First-principles data

According to r2SCAN, Hf2AlC MAX phase in P63/mmc, No. 194 has an E_form of -0.77 eV atom⁻¹. According to r2SCAN, ε-diiron nitride has an E_form of 0.00 eV atom⁻¹. Experiment gives Fe2N (orthorhombic, Pbcn) a formation enthalpy of -3.8 kJ/mol (298 K). At the r2SCAN+rVV10 level, Sr3Rh in Cmcm, No. 63 shows an E_form of -0.15 eV atom⁻¹. According to r2SCAN+rVV10, chalcopyrite silver gallium ditelluride has an E_form of -0.30 eV atom⁻¹. When it is measured, the formation enthalpy is -140.2 kJ/mol, or -0.3633 eV/atom. At the r2SCAN level, a random substitutional alloy of Fe0.5Y0.5Pd3 in Pm-3m, No. 221 shows an E_form of -0.49 eV atom⁻¹. At the r2SCAN level, a random substitutional alloy of In0.5Lu1.5O3 in Ia-3, No. 206 shows an E_form of -3.34 eV atom⁻¹. At the r2SCAN+rVV10 level, Sr2S in P4/nmm, No. 129 shows an E_form of -1.58 eV atom⁻¹. At the r2SCAN+rVV10 level, a random alloy of Mo0.744Sn0.256S2 in R3m (remark: The semilocal gap was 0.12 eV narrower at other k-points than at the end members' valleys, so the gap is too wide by about that) shows an E_form of -0.65 eV atom⁻¹. According to r2SCAN, a random substitutional alloy of Ti0.875Hf0.125O2 in Pbca, No. 61 has an E_form of -3.37 eV atom⁻¹. At the r2SCAN level, a random substitutional alloy of Fe0.75Al0.25Pt3 in Pm-3m, No. 221 shows an E_form of -0.40 eV atom⁻¹. According to r2SCAN, perovskite calcium titanium trioxide in Pnma, No. 62 has an E_form of -3.45 eV atom⁻¹. When CaTiO3 (Pnma) is measured, the formation enthalpy is -1661 kJ/mol (perovskite, 298.15 K). At the r2SCAN level, a random alloy of MnAl0.75Ga0.25 in P4/mmm shows an E_form of -0.30 eV atom⁻¹. According to r2SCAN+rVV10, Bi4InTe7 in P-3m1 has an E_form of -0.28 eV atom⁻¹. At the r2SCAN+U level, pyrochlore Mn2Sc2O7 shows an E_form of -2.83 eV atom⁻¹. At the r2SCAN+rVV10 level, a random substitutional alloy of Hg0.971Sr0.029Se in F-43m, No. 216 shows an E_form of -0.28 eV atom⁻¹. According to r2SCAN, a random substitutional alloy of Ni0.254Pd0.746 in Fm-3m, No. 225 has an E_form of 0.01 eV atom⁻¹. According to r2SCAN, CaRu2As2 in I4/mmm, No. 139 has an E_form of -0.74 eV atom⁻¹. According to r2SCAN+rVV10, a random alloy of Sr2.667Ca0.333SiO in Pnma has an E_form of -1.54 eV atom⁻¹. According to r2SCAN, a random alloy of MgSi0.5Ge0.5P2 in I-42d has an E_form of -0.46 eV atom⁻¹. At the r2SCAN level, rock-salt holmium monosulfide shows an E_form of -2.26 eV atom⁻¹. At the r2SCAN+rVV10 level, Cs10PdP4S16 in P42/mmc, No. 131 shows an E_form of -1.15 eV atom⁻¹. At the r2SCAN+U level, a random substitutional alloy of LaV0.75Pd0.25O3 in P21/c, No. 14 shows an E_form of -3.01 eV atom⁻¹. According to r2SCAN, a random substitutional alloy of LaCu0.75Pt0.25Ge2 in Cmcm, No. 63 has an E_form of -0.76 eV atom⁻¹. At the r2SCAN+rVV10 level, LuScS2Cl2 in Pmm2, No. 25 shows an E_form of -2.40 eV atom⁻¹.